Q: What does r2SCAN give for hexagonal TbZrB4 (space group #191)?
A: The volume is 11.2 Å³/atom.

Q: What does r2SCAN give for PtAg (space group P-6m2)?
A: The formation energy per atom is -0.07 eV atom⁻¹.

Task: estimate the r2SCAN result for rutile TiO2 (space group #136).
Answer: ε∞ (r2SCAN) 6.99
As measured, it has an electronic permittivity of 7.3 (rutile, square of refractive index).

Task: estimate the r²SCAN+U result for monoclinic La2AlVO6 (space group #14).
Answer: formation energy per atom -3.48 eV atom⁻¹

Q: What does HSE06 give for rhombohedral Cs2HfTe3O12 (space group #166)?
A: The theoretical minimum direct energy gap is 3.86 eV.

Task: estimate the HSE06 result for monoclinic Li5NbO5 (space group #12).
Answer: theoretical minimum direct energy gap 4.77 eV and theoretical E_gap with SO coupling 4.63 eV

Q: What does r²SCAN+rVV10 give for cubic Sc3ZrCu2 (space group #227)?
A: The volume is 19.2 Å³/atom.

Q: What does r²SCAN+rVV10 give for a neutral In vacancy in InTe (space group Fm-3m)?
A: The formation energy of a vacancy of the most electropositive element is 0.23 eV and the ΔM_tot per vacancy is 0.00 Bohr magnetons.

Task: estimate the r²SCAN+rVV10 result for cubic perovskite BaZrO3.
Answer: volumetric mass density 6.23 g/cm³, ΔE vs. competing phases -54 meV/atom and E_coh 7.02 eV atom⁻¹
In the lab, it shows a density of 6.26 g/cm³ (pycnometry).

Task: estimate the HSE06 result for triclinic Bi6ZrO12 (space group #1).
Answer: net magnetization 0.00 Bohr magnetons per atom

Q: What does r2SCAN give for cubic Gd3MgO (space group #221)?
A: The phonon mean-free-path at a normalised accumulated thermal conductivity of 0.5 at 300 K (Peierls–Boltzmann equation, r²SCAN) is 40.5 nm and the 4-phonon to total scattering rate ratio for heat-carrying modes (phonon BTE, r2SCAN, 300 K) is 12.3 %.

Task: estimate the r²SCAN+rVV10 result for tetragonal Cd5Te4S (space group #82).
Answer: formation energy per atom -0.56 eV atom⁻¹

Task: estimate the r2SCAN result for cubic Ce2Zr2O7 (space group #227) (remark: the magnetic order is undecided).
Answer: largest site-resolved magnetic moment 0.93 Bohr magnetons, magnetization 0.15 T and FM stabilisation energy against the most favourable competing order 0.0 meV per magnetic atom

Q: What does r2SCAN give for the (11-21) surface of BaAg2Zn3 (space group P6/mmm)?
A: The work function is 2.90 eV.

Task: estimate the r2SCAN result for tetragonal La2BiN (space group #129).
Answer: hyperbolic bandwidth 0.00 eV, chroma 1, L* value 67, colour coordinate a* -1, color coordinate b* -1 and fraction of incident solar radiation absorbed by a flat surface 64 %

Task: estimate the r2SCAN result for orthorhombic Pd4Si (space group #65).
Answer: bulk elastic modulus 175 GPa
Measurements on Pd4Si (amorphous) find a bulk modulus of 182 GPa (293 K).

Task: estimate the r2SCAN result for orthorhombic Y4ZnS2 (space group #63).
Answer: net magnetization 0.00 Bohr magnetons per atom

Task: estimate the r2SCAN result for tetragonal PtInGe (space group #129).
Answer: net magnetization 0.00 Bohr magnetons per atom

Q: What does r²SCAN+U give for Zn2Ni3O8 (space group C2/m)?
A: The net magnetization is 0.00 Bohr magnetons per atom.

Q: What does Boltzmann equation in r²SCAN+U, with Na's mass set to 7 give for clinopyroxene NaCrGe2O6 (temperature: 300, mass of: Na, mass: 7.0) (remark: without scattering by spins)?
A: The Tr(κph)/3 at T = 300 K from the phonon Boltzmann equation at the r2SCAN+U level, with one atomic species assigned a different mass is 6.28 W/(m K), the lattice thermal conductivity along the most conductive direction at 300 K from the Boltzmann transport equation (r2SCAN+U, atomic mass of one element changed) is 7.90 W/(m K), the smallest principal value of the lattice thermal conductivity tensor at 300 K from the Boltzmann transport equation with r²SCAN+U and a modified mass for one element is 5.41 W/(m K), the ratio of κph in the most conductive direction to that in the least conductive at 300 K with one element assigned a different mass (BTE, r2SCAN with Hubbard U) is 1.46, the average κL without isotope scattering at 300 K (r2SCAN+U BTE, one element's mass changed) is 6.33 W/(m K) and the a-axis lattice thermal conductivity at 300 K (BTE, r2SCAN+U, atomic mass of one element modified) is 5.59 W/(m K).

Task: estimate the r²SCAN+rVV10 result for orthorhombic KNdZnTe3 (space group #63) (remark: 4f moments left out).
Answer: net magnetization 0.00 Bohr magnetons per atom

Task: estimate the r²SCAN+rVV10 result for monoclinic Pr2(CN2)3 (space group #12) (remark: 4f levels left out).
Answer: theoretical band gap Eg 2.74 eV

Q: What does r²SCAN, harmonic give for orthorhombic SrTi5O11 (space group #62)?
A: The max. phonon freq. (r2SCAN) is 919 cm^-1, the lowest r2SCAN frequency of phonon modes that double the primitive cell (negative if imaginary) is 39.6 cm^-1 and the upper-to-lower edge frequency ratio of the lowest phonon band gap (r2SCAN, 1 if no gap) is 1.

Q: What does revTPSS give for orthorhombic CrFe3B2 (space group #42)?
A: The volume is 8.7 Å³/atom.